DFT results

Formula; Space group; Theory; Result
LaAm4O(BO3)3; Cm; DFT (r2SCAN); "μ_0M 1.25 T; Fermi-level spin polarization 100 %"
Na4PaO5; I4/m; DFT (r2SCAN); "unscreened Drude ħω_p 1.09 eV; position of the lowest plasmon resonance 10.67 eV; solar absorptance α_s (opaque) 87 %; visible light transmittance of a 10 nm film 78 %; width of the photon-energy range with hyperbolic dispersion 0.00 eV; mean imaginary dielectric constant ε₂ due to interband transitions at wavelengths of 800 to 2500 nm 1.6"
La3TlC; Pm-3m; DFT (r2SCAN); "closest La–C contact distance 2.62 Å; closest La–Tl contact distance 3.71 Å"
PmInSnBr6; P-31c; r2SCAN+rVV10 shifted to the HSE06 gap; "n_⊥c (λ = 589 nm) 2.25; refractive index for 589 nm light polarised parallel to the c-axis 2.18"